crystal  space group  system  method  work function Φ [eV]
S₂Sc₆Se₃Si  C2/m, No. 12  (010)-oriented surface, 11.2 Å thick layer  DFT (r2SCAN)  2.9